Ta6GaSb (space group Pm-3), Sc substituting for Ta, 1 in 24 / MACE-MPA-0 (machine-learned potential) / substitution energy -0.12 eV
ordered In0.375Al0.625P (space group R3m, No. 160), phosphorus-site antimony (Sb_P) (site 1 of 8), 1 in 24 / HSE06 hybrid DFT (remark: doubtful: it includes the strain energy of another functional's geometry) / substitution energy 1.24 eV
LaAg3Al (space group I4mm, No. 107), aluminum-site germanium (Ge_Al), 1 in 5 / GGA-PBEsol / substitution energy -0.40 eV
enargite-type Cu3SbS4, copper-site gallium (Ga_Cu) (site 2 of 2), 1 in 12 / GGA-PBEsol / substitution energy -0.72 eV
PdIn (space group Pm-3m, No. 221), indium-site titanium (Ti_In), 1 in 16 / PET-OMat-S (machine-learned potential) / substitution energy -0.20 eV
ordered In0.625Ga0.25Al0.125N (space group P3m1, No. 156), nitrogen-site arsenic (As_N) (site 2 of 8), 1 in 24 / GGA-PBEsol / substitution energy 1.79 eV
ZnSb2Te (space group R3m, No. 160), tellurium-site bromine (Br_Te), 1 in 7 / r²SCAN+D4 / substitution energy -0.27 eV
triclinic TlSbS2, sulfur-site tellurium (Te_S) (site 4 of 4), 1 in 16 / BLYP (remark: doubtful: it includes the strain energy of another functional's geometry) / substitution energy 0.55 eV
Ta5Al3 (space group Fmmm, No. 69), tantalum-site hafnium (Hf_Ta) (14-fold site), 1 in 20 / PET-OMat-S (machine-learned potential) / substitution energy 0.18 eV
In2Ga6P7As (space group R3m), B substituting for Ga (site 6 of 6), 1 in 18 / HSE06 hybrid DFT / substitution energy 1.72 eV
Hg2Zn2SeTe3 (space group P-4m2), Sb substituting for Zn, 1 in 8 / DFT-LDA (remark: doubtful: it includes the strain energy of another functional's geometry) / substitution energy 2.14 eV
Mn (space group Fm-3m, No. 225), chromium substitutional (Cr_Mn), 1 in 27 / SOGGA (remark: doubtful: it includes the strain energy of another functional's geometry) / substitution energy 0.28 eV
InGa5AlSb7 (space group Cm, No. 8), antimony-site selenium (Se_Sb) (site 4 of 7), 1 in 21 / MACE-MPA-0 (machine-learned potential) / substitution energy -0.39 eV
rhombohedral CdSnO3, oxygen-site sulfur (S_O), 1 in 24 / HSE06 hybrid DFT (remark: doubtful: it includes the strain energy of another functional's geometry) / substitution energy 2.65 eV
enargite (Cu3AsS4), sulfur-site nitrogen (N_S) (site 2 of 3), 1 in 16 / r²SCAN+SOC (remark: doubtful: it includes the strain energy of another functional's geometry) / substitution energy 1.90 eV
Ti5C3Si2 MAX phase, titanium-site tungsten (W_Ti) (site 1 of 3), 1 in 20 / DFT-LDA (remark: doubtful: it includes the strain energy of another functional's geometry) / substitution energy 1.02 eV
Sn3Sb4 (space group C2/m), Ga substituting for Sn (site 1 of 3), 1 in 18 / r2SCAN meta-GGA / substitution energy 0.00 eV
In7P3As4 (space group R3, No. 146), arsenic-site tin (Sn_As) (site 2 of 2), 1 in 8 / GGA-PBEsol (remark: doubtful) / substitution energy 1.37 eV
ordered Rb0.5K0.5FeSe2 (space group C2, No. 5), selenium-site phosphorus (P_Se) (5-fold site), 1 in 16 / GGA-PBEsol / substitution energy 1.24 eV
Pd12Ag3Ga (space group P4/mmm, No. 123), silver-site platinum (Pt_Ag) (site 1 of 2), 1 in 6 / GGA-PBEsol (remark: doubtful) / substitution energy -0.07 eV
SrCa3Mg (space group Pm-3m, No. 221), magnesium-site indium (In_Mg), 1 in 6 / PET-OMat-S (machine-learned potential) / substitution energy -1.02 eV
B-Ta2O5 (space group C2/c), Se substituting for Ta, 1 in 12 / rev-vdW-DF2 (remark: doubtful: it includes the strain energy of another functional's geometry) / substitution energy 9.45 eV
Zr2Si (space group I4/mcm), Pb substituting for Si, 1 in 8 / optB88-vdW (remark: doubtful: it includes the strain energy of another functional's geometry) / substitution energy 2.16 eV
Hf2MnCo3 (space group R-3m, No. 166), cobalt-site ruthenium (Ru_Co), 1 in 12 / MACE-MPA-0 (machine-learned potential) / substitution energy -0.05 eV